Calculations on MnCoPt2Ni2 [P2/m] with r²SCAN+rVV10 yield a magnetic moment of 1.34 μB/atom.

With HSE06, we obtain for the (100) surface plane of tetragonal KLiZnTe₂ [I4̄m2] (d_slab = 4.3 Å) a calculated band gap of 2.76 eV.

With TM, we obtain for the (100) surface plane of orthorhombic Ca₂Au₂Cu [Immm] (d_slab = 8.4 Å) (remark: doubtful: it includes the strain energy of another functional's geometry) a surface energy of 1.08 J/m2.

With PBEsol, we obtain for a neutral Co vacancy (site 3 of 5) in NbCo3 [P3m1] (36-atom cell, Co-rich) (remark: not the ground state) a formation energy of 1.70 eV.

With r²SCAN+D4+SOC, we obtain for a neutral N vacancy in Ba4Zn4N [I4/mmm] (36-atom cell, from the pure elements) a formation energy of 1.39 eV.

Calculations on orthorhombic Sc₂Co₂Si [Immm] with MACE-MPA-0 (machine-learned potential) yield a formation energy of -0.61 eV/atom.

With LDA, we obtain for Bi_Ge in tetragonal Sc₂GeSe₄ [I4₁/amd] (1/4 substitution) a substitution energy of 0.75 eV.

Calculations on triclinic LaY₃Cu₄S₄Te₄ [P1] with PET-MAD-S 1.6+D3(BJ) (machine-learned potential) yield a volume of 21.8 Å³/atom.

With MACE-MPA-0 (machine-learned potential), we obtain for orthorhombic LaCoPb₂Si [Fmm2] a shear modulus (Hill average) of 22.12 GPa, a Young's modulus (Hill average) of 60.25 GPa, an elastic constant C11 of 100.5 GPa, an elastic constant C12 of 58.96 GPa, an elastic constant C13 of 58.83 GPa and an elastic constant C33 of 98.83 GPa.

With r²SCAN+D3(BJ), we obtain for monoclinic InSeF [C2/m] a hole mass (harmonic mean over directions) of 0.690 m_e.

Calculations on a neutral Ga vacancy (next to 6 Cu, 7 Ga and 1 Sc) in ScCu5Ga7 [C2] (26-atom cell) with PBEsol yield a density of states within about 0.4 eV of the Fermi level of 0.305 states/eV per atom.

With r2SCAN, we obtain for Br substituting for O in CuO [P42/mmc] (1 in 16) (remark: doubtful: a missing or small moment may come from starting with too little spin, or none) a density of states within about 0.4 eV of the Fermi level of 0.560 states/eV per atom.

Calculations on the (100) surface plane of orthorhombic RbCuO₂ [Cmcm] (d_slab = 7.3 Å) with vdW-DF3-opt2 yield an electron affinity of 3.39 eV.

With AM05, we obtain for monoclinic Al₂GaTe₃ [C2/m] (remark: doubtful: it includes the strain energy of another functional's geometry) a formation energy of -0.21 eV/atom.

With r2SCAN, we obtain for the (100) surface plane of orthorhombic IrGe [Pnma] (d_slab = 13.9 Å) a work function of 4.85 eV.

With r2SCAN, we obtain for orthorhombic RuPt₃Cu₂Al₂ [Fmmm] a density of 13.32 g/cm³, a mean distance to the nearest neighbour of 2.592 Å, a lattice constant a of 6.012 Å, a lattice constant b of 8.445 Å, a lattice constant c of 8.515 Å and a mean distance from Pt to its 12 nearest neighbours of 2.732 Å.